monoclinic SrWO$_{4}$ [No. 14] was studied in HSE, where its calculated band gap equals 6.3 eV.